Computed values

compound	space group	case	functional	remark	result
BaAu2Ga2	I4/mmm	(100) surface, 9.1 Å film	GGA-PBEsol	-	electronic density of states near the Fermi level (within about 0.2 eV) 0.711 states/eV per atom
Ir2Co4Pt	Imm2	(100) surface, 3.9 Å film	GGA-PBEsol	-	electronic density of states near the Fermi level (within about 0.2 eV) 1.684 states/eV per atom; spin polarisation of the electronic states near the Fermi level -31.42 %; largest on-site spin moment 1.901 Bohr magnetons
Ru₄Rh	No. 164	(101̄0) slab, 9.3 Å thin film	GGA-PBEsol	-	electronic density of states near the Fermi level (within about 0.2 eV) 1.320 states/eV per atom
Sr₆InAl	No. 139	(100) slab, 11.4 Å thin film	GGA-PBEsol	-	electronic density of states near the Fermi level (within about 0.2 eV) 0.998 states/eV per atom
LaHfGe₃	No. 194	(112̄0) slab, 9.6 Å thin film	HSE	-	electronic density of states near the Fermi level (within about 0.2 eV) 0.267 states/eV per atom
Ti4W	P21/m	(010) surface, 4.6 Å film	HISS	-	electronic density of states near the Fermi level (within about 0.2 eV) 0.976 states/eV per atom
Zr₃Ti₂N₅	No. 139	(001) slab, 11.1 Å thin film	HSE03	doubtful	electronic density of states near the Fermi level (within about 0.2 eV) 0.385 states/eV per atom
Ti2Ta2C3	C2/m	(001) surface, 10.4 Å film	r²SCAN	-	electronic density of states near the Fermi level (within about 0.2 eV) 0.461 states/eV per atom